First-principles data

Cs3AlS3 [C2/m] by r2SCAN → volume 35.3 Å3/atom